Nb$_{2}$O$_{9}$Pb$_{3}$Zr in Cmmm by DFT-PBEsol => volume 14 Å³ per atom
Ba2ZrTiO6 in P4/mmm, +1.5% uniaxial strain along [001] by rigid-ion Morse (force field) (remark: doubtful) => volume 14 Å³ per atom
Al$_{4}$SSe$_{2}$Te in P3m1, (0001) in-plane biaxial strain of -1.5% by PBE+D3(BJ) => volume 25 Å³ per atom
AlGaInSb$_{3}$ in P3m1, uniaxial strain ε = +2% along [1$\bar{1}$00] by DFT-PBE => volume 32 Å³ per atom
Li$_{2}$NbO$_{6}$Ta in C2 by SevenNet-0 (machine-learned potential) => volume 12 Å³ per atom
Cd2SSe in P4/mmm by PBE+D3 => volume 22 Å³ per atom
ZrGeSi2O8 in R3m by MACE-MPA-0 (machine-learned potential) => volume 21 Å³ per atom
C$_{4}$GeSi$_{3}$ in R3m, at a pressure of 10 GPa by GFN1-xTB (tight binding) => volume 11 Å³ per atom
HfPtS$_{4}$ in P2/m, uniaxial strain ε = -3% along [001] by DFT (LDA) => volume 19 Å³ per atom
As$_{3}$In$_{4}$P in P$\bar{4}$3m, uniaxial strain ε = -0.8% along [111] by MS2 => volume 28 Å³ per atom
Co2NiAg in P3m1, -0.5% uniaxial strain along [0001] by PET-OMat-S (machine-learned potential) => volume 13 Å³ per atom
Fe3NiO in Pm-3m by DFT (LDA) => volume 10 Å³ per atom